DFT results

Q: What does rev-vdW-DF2 give for a single Pt-for-Al substitution in the surface plane of IrAl(110) with mixed Al/Ir termination (remark: this method missed its lab check on pure metals)?
A: The Pt-for-Al substitution energy vs. solid platinum and aluminum is 2.26 eV and the seg. energy (ref. like site at depth 4.4 Å, negative favors this site) is -1.18 eV.

Task: estimate the BEEF-vdW on rescaled rev-vdW-DF2 geometries result for a single Zn-for-Ti substitution 1.8 Å under the terminating Si plane of C54 TiSi2(111) (lattice constants ordered a < b < c, zinc displaced from the site upon relaxation) (remark: the same calculation in rev-vdW-DF2 missed its lab check on pure metals; the clean surface is partly reconstructed).
Answer: Zn-for-Ti substitution energy vs. solid zinc and titanium 2.50 eV and seg. energy (ref. like site at depth 4.7 Å, negative favors this site) -0.94 eV

Task: estimate the r²SCAN+rVV10 on rescaled rev-vdW-DF2 geometries result for Br in place of one Al atom 2.7 Å below the Al-terminated γ-TiAl(110) surface (indices of the four-atom cell) (remark: the same calculation in rev-vdW-DF2 missed its lab check on pure metals; the slab may have a lower magnetic state).
Answer: reaction energy for substituting Br for Al, consuming HBr(g) and yielding ½ H2(g) and Al(s) 2.89 eV and seg. energy (ref. like site at depth 5.5 Å, negative favors this site) 0.09 eV

Task: estimate the RPBE on rescaled rev-vdW-DF2 geometries result for Ti in place of one Pt atom 2.3 Å below the Pt(111) surface (remark: the same calculation in rev-vdW-DF2 missed its lab check on pure metals).
Answer: Ti-for-Pt substitution energy vs. solid titanium and platinum -4.13 eV and seg. energy (ref. like site at depth 4.6 Å, negative favors this site) -0.23 eV

Q: What does BEEF-vdW on rescaled rev-vdW-DF2 geometries give for As in place of one Ni atom in the top plane of the Ni-terminated δ-Ni2Si(100) surface (axes b < a < c) (remark: the same calculation in rev-vdW-DF2 missed its lab check on pure metals; the clean slab may be magnetic; metastable, as the impurity lies lower away from the site)?
A: The ΔE for host + AsH3(g) → host with As replacing one Ni + 3/2 H2(g) + Ni(s, ferromagnetic) is -0.95 eV.

Task: estimate the rev-vdW-DF2 result for substitutional Ge at the Si site 2.5 Å below the Ni/Si-terminated NiSi(111) surface (unit cell with b < a < c) (remark: this method missed its lab check on pure metals).
Answer: Ge-for-Si substitution energy vs. solid germanium and silicon 0.50 eV and seg. energy (ref. like site at depth 4.9 Å, negative favors this site) 0.04 eV

Task: estimate the PBEsol on r²SCAN geometries result for substitutional tantalum on an tungsten site in a-WSi2 (averaged over the different sites) (remark: not checked against measurements; a learned potential made the glass).
Answer: substitutional formation energy referenced to bulk Ta and bulk W -0.40 eV

Task: estimate the BEEF-vdW on rescaled rev-vdW-DF2 geometries result for substitutional Ag at the Rh site 2.3 Å below the Al/Rh-terminated RhAl(110) surface (remark: the same calculation in rev-vdW-DF2 missed its lab check on pure metals).
Answer: Ag-for-Rh substitution energy vs. solid silver and rhodium 2.16 eV and seg. energy (ref. like site at depth 4.3 Å, negative favors this site) -0.48 eV

Q: What does rev-vdW-DF2 give for I in place of one Cu atom 4.1 Å below the Cu(111) surface (remark: this method missed its lab check on pure metals)?
A: The reaction energy for substituting I for Cu, consuming HI(g) and yielding ½ H2(g) and Cu(s) is 2.41 eV.

Q: What does r²SCAN+rVV10 on rescaled rev-vdW-DF2 geometries give for O in place of one Al atom 2.4 Å below the Al(111) surface (O relaxes off the site) (remark: the same calculation in rev-vdW-DF2 missed its lab check on pure metals; metastable, as the impurity lies lower away from the site)?
A: The substitution energy of O for Al (O referenced to gas-phase H2O minus H2, Al to solid Al) is -0.73 eV and the seg. energy (ref. like site at depth 4.7 Å, negative favors this site) is -0.22 eV.

Task: estimate the DFT (r2SCAN) result for substitutional gold on an tantalum site in a-Ta75Si25 (averaged over the different sites) (remark: not checked against measurements; a learned potential made the glass).
Answer: substitutional formation energy referenced to bulk Au and bulk Ta 0.47 eV

Task: estimate the rev-vdW-DF2 result for S substituting for one Ta atom at a depth of 3.3 Å in Si-terminated TaSi2(10-12) (S moves off-site on relaxation) (remark: this method missed its lab check on pure metals; a host atom moved far off its site; metastable, as a structure with a displaced host atom lies lower).
Answer: substitution energy of S for Ta (S referenced to gas-phase H2S minus H2, Ta to solid Ta) 3.32 eV and seg. energy (ref. like site at depth 4.2 Å, negative favors this site) -0.45 eV

Q: What does BEEF-vdW on rescaled rev-vdW-DF2 geometries give for Ni in place of one Ru atom 3.0 Å below the Ru(10-10) surface (remark: the same calculation in rev-vdW-DF2 missed its lab check on pure metals)?
A: The substitutional defect formation energy E_f (μ_Ni from ferromagnetic bulk Ni, μ_Ru from bulk Ru) is 0.43 eV and the seg. energy (ref. like site at depth 4.6 Å, negative favors this site) is 0.12 eV.

Q: What does r²SCAN+rVV10 on rescaled rev-vdW-DF2 geometries give for In in place of one Ru atom 4.2 Å below the Ru/Si-terminated CsCl-type RuSi(110) surface (remark: the same calculation in rev-vdW-DF2 missed its lab check on pure metals)?
A: The substitution energy of In for Ru (In referenced to gas-phase InH3 minus 3/2 H2, Ru to solid Ru) is 2.76 eV.

Task: estimate the rev-vdW-DF2 result for Cl in place of one Al atom 4.0 Å below the Al-terminated Al3Ta(110) surface (remark: this method missed its lab check on pure metals).
Answer: reaction energy for substituting Cl for Al, consuming HCl(g) and yielding ½ H2(g) and Al(s) 3.38 eV

Q: What does BEEF-vdW on rescaled rev-vdW-DF2 geometries give for the Cu_Ir defect 2.2 Å below the Ir(111) surface (remark: the same calculation in rev-vdW-DF2 missed its lab check on pure metals)?
A: The Cu-for-Ir substitution energy vs. solid copper and iridium is 0.33 eV and the seg. energy (ref. like site at depth 4.4 Å, negative favors this site) is -0.30 eV.

Task: estimate the r²SCAN+rVV10 on rescaled rev-vdW-DF2 geometries result for Ge in place of one Al atom 4.0 Å below the Al-terminated Al3Ti(110) surface (remark: the same calculation in rev-vdW-DF2 missed its lab check on pure metals).
Answer: Ge-for-Al substitution energy vs. solid germanium and aluminum -0.20 eV

Q: What does rev-vdW-DF2 give for a single Ge-for-Al substitution in the surface plane of NiAl(110) with mixed Al/Ni termination (remark: this method missed its lab check on pure metals)?
A: The Ge-for-Al substitution energy vs. solid germanium and aluminum is 0.25 eV and the seg. energy (ref. like site at depth 4.2 Å, negative favors this site) is -0.82 eV.

Q: What does BEEF-vdW on rescaled rev-vdW-DF2 geometries give for Pt in place of one Mo atom 3.1 Å below the Si-terminated tetragonal MoSi2(112) surface (remark: the same calculation in rev-vdW-DF2 missed its lab check on pure metals)?
A: The Pt-for-Mo substitution energy vs. solid platinum and molybdenum is 1.04 eV and the seg. energy (ref. like site at depth 5.0 Å, negative favors this site) is -0.39 eV.

Q: What does rev-vdW-DF2 give for the Pt_Si defect in the topmost plane of the Si-terminated (011) surface of IrSi (unit cell with b < a < c) (remark: this method missed its lab check on pure metals)?
A: The Pt-for-Si substitution energy vs. solid platinum and silicon is 2.04 eV.

Task: estimate the rev-vdW-DF2 result for one B atom filling a single Cu vacancy 1.0 Å beneath the Al-terminated (001) facet of CuAl2 (θ) (remark: this method missed its lab check on pure metals).
Answer: substitution energy of B for Cu (B referenced to gas-phase BH3 minus 3/2 H2, Cu to solid Cu) 0.07 eV and seg. energy (ref. like site at depth 3.5 Å, negative favors this site) -0.39 eV

Q: What does RPBE on r²SCAN geometries give for Ag on Ta's site in amorphous TaN (mean over sites) (remark: not checked against measurements; a learned potential made the glass)?
A: The substitutional formation energy referenced to bulk Ag and bulk Ta is 2.89 eV.

Q: What does r²SCAN+rVV10 on rescaled rev-vdW-DF2 geometries give for substitutional Ag at the Co site 2.1 Å below the Al/Co-terminated CoAl(110) surface (remark: the same calculation in rev-vdW-DF2 missed its lab check on pure metals; the slab may have a lower magnetic state; run without spin, though it may be magnetic)?
A: The ΔE for host + Ag(s) → host with Ag replacing one Co + Co(s, ferromagnetic) is 1.50 eV and the seg. energy (ref. like site at depth 4.1 Å, negative favors this site) is -0.62 eV.

Task: estimate the DFT (r2SCAN) result for substitutional tungsten on an nickel site in a-Ni50Ta50 (averaged over the different sites) (remark: not checked against measurements; a learned potential made the glass; only 2 sites gave a value).
Answer: substitutional formation energy referenced to bulk W and bulk Ni 1.28 eV

Task: estimate the BEEF-vdW on rescaled rev-vdW-DF2 geometries result for a substitutional Al atom in the top layer of Pd(100) (remark: the same calculation in rev-vdW-DF2 missed its lab check on pure metals).
Answer: Al-for-Pd substitution energy vs. solid aluminum and palladium -2.30 eV and seg. energy (ref. like site at depth 3.9 Å, negative favors this site) 0.43 eV

Q: What does BEEF-vdW on rescaled rev-vdW-DF2 geometries give for Ag-substituted NiSi2(111) (Si-terminated, one Si → Ag, site depth 1.4 Å) (remark: the same calculation in rev-vdW-DF2 missed its lab check on pure metals)?
A: The Ag-for-Si substitution energy vs. solid silver and silicon is 1.23 eV and the seg. energy (ref. like site at depth 4.6 Å, negative favors this site) is 0.53 eV.

Task: estimate the RPBE on rescaled rev-vdW-DF2 geometries result for Rh substituting for one Co atom at a depth of 3.8 Å in Si-terminated CoSi2(111) (remark: the same calculation in rev-vdW-DF2 missed its lab check on pure metals; the thin clean slab is slightly more stable with its upper planes slid).
Answer: ΔE for host + Rh(s) → host with Rh replacing one Co + Co(s, ferromagnetic) -0.05 eV

Q: What does r²SCAN+rVV10 on rescaled rev-vdW-DF2 geometries give for substitutional P at a lattice site 2.0 Å below the ferromagnetic Ni(111) surface (remark: the same calculation in rev-vdW-DF2 missed its lab check on pure metals)?
A: The ΔE for host + PH3(g) → host with P replacing one Ni + 3/2 H2(g) + Ni(s, ferromagnetic) is -1.05 eV and the seg. energy (ref. like site at depth 4.0 Å, negative favors this site) is 0.08 eV.

Q: What does RPBE on rescaled rev-vdW-DF2 geometries give for substitutional W at a lattice site 2.2 Å below the stepped Rh(211) surface (remark: the same calculation in rev-vdW-DF2 missed its lab check on pure metals)?
A: The W-for-Rh substitution energy vs. solid tungsten and rhodium is -1.26 eV and the seg. energy (ref. like site at depth 4.5 Å, negative favors this site) is -0.38 eV.

Q: What does BEEF-vdW on rescaled rev-vdW-DF2 geometries give for N in place of one Nb atom 4.1 Å below the Si-terminated NbSi2(10-12) surface (N relaxes off the site) (remark: the same calculation in rev-vdW-DF2 missed its lab check on pure metals)?
A: The substitution energy of N for Nb (N referenced to gas-phase NH3 minus 3/2 H2, Nb to solid Nb) is 5.28 eV.

Task: estimate the RPBE on r²SCAN geometries result for substitutional aluminum on an tungsten site in a-W2N (averaged over the different sites) (remark: not checked against measurements; a learned potential made the glass).
Answer: substitutional formation energy referenced to bulk Al and bulk W -0.59 eV

Task: estimate the rev-vdW-DF2 result for the Co_Ta defect 2.2 Å below the Ta(110) surface (remark: this method missed its lab check on pure metals; its moment differs between functionals, so its structure may too).
Answer: substitutional defect formation energy E_f (μ_Co from ferromagnetic bulk Co, μ_Ta from bulk Ta) 0.25 eV